Simulation summary

At the PBE0-D3(BJ) level, the gas-phase reaction ZnMe(NMe2) → ZnMe + NMe2 shows an initial-state Zn-N bond length for the ligand that is lost of 1.806 Å, a total Wiberg-Mayer bond order to the leaving ligand of 0.46, a relaxed force constant (1/compliance constant) of the scissile bond of 346 N/m, a q$_{Bader}$(leaving ligand) in the reactant of -0.56 e and a non-ZPE-corrected dissociation energy to fragments in their unrelaxed geometries of 290 kJ mol⁻¹.
According to optB88-vdW//rev-vdW-DF2, AlH(CH$_3$)$_2$Br* → AlH(CH$_3$)$_2$* + Br* on the Al-terminated Al$_3$Ta(110) surface (remark: the same calculation in rev-vdW-DF2 missed its lab check; the barrier may be too low, as DFT didn't follow the whole path) has a barrier height from the adsorbed reactant to the transition state of 0.69 eV.
According to r²SCAN, substitutional Sb on the Si site at a perfect 60° dislocation in Si [#227] (Burgers vector 1/2⟨110⟩, line along ⟨110⟩, glide plane (111), core structure: glide set, with a 5/7 ring and its core atoms paired along the line, one defect per 15.4 Å of line) (remark: this method missed its lab check; the clean dislocation would itself be charged) has a dislocation binding energy of the defect with charge +1, positive if attractive of 0.50 eV.
At the r2SCAN+rVV10 level, a free-standing (11-20) film of 7 cation layers cut from α (corundum, R-3c) Ga2O3 (indexed on a 5.0 × 5.0 × 13.4 Å cell, bare) (remark: not checked against measurements) shows a ⟨M–O⟩ bond length of 2-coordinated surface O atoms of 1.81 Å, an average Bader charge on surface O atoms bonded to 2 cations of -1.23 e, a ⟨M–O⟩ bond length of 3-coordinated surface O atoms of 1.97 Å, an average Bader charge on surface O atoms bonded to 3 cations of -1.26 e, a ⟨M–O⟩ bond length of 4-coordinated surface O atoms of 2.05 Å and an average Bader charge on surface O atoms bonded to 4 cations of -1.30 e.
At the one-shot HSE06 on r2SCAN+rVV10 orbitals and geometries level, an unsupported (001) nanosheet comprising 4 cationic layers of orthorhombic Pca21-ZrO$_2$ (polar axis c, in-plane lattice relaxed, with areas as cut, bare, faces named by its polarization as cut) (remark: not checked against measurements) shows an energy of the parent bulk crystal relative to the bulk monoclinic (P21/c) phase of 62.4 meV per cation.
According to r2SCAN+rVV10, a surface Hf atom (bonded to 7 O; 2.6 Å below the adsorbate-free surface's top heavy atom) beside intact adsorbed Hf(NMe2)4 on a-HfO$_2$ (6.7 OH/nm²) (coverage 0.84 per nm²) (remark: one small patch, and a learned potential made the glass; at best metastable, as a reacted form is lower; a bond of the surface opens) has a shortest Hf–O bond length of 1.99 Å and a longest Hf–O bond of 2.53 Å.
According to r2SCAN-D4//ωB97X-D3(BJ), the reaction TeO$_2$Br$_2$(g) + e⁻ → TeOBr$_2$⁻(g) + O(g) (remark: not checked against measurements) has a thermodynamic threshold (T = 0 K) of -0.73 eV.
According to LDA, scandium and niobium co-doped o-HfO$_2$ (Pbcn), dopant contents 6.25% Sc and 6.25% Nb of cation sites (stress-free, one quasi-random Hf28Sc2Nb2O64 cell) (remark: not checked against measurements) has an energy relative to the polar orthorhombic Pca2_1 phase of 114.1 meV per formula unit.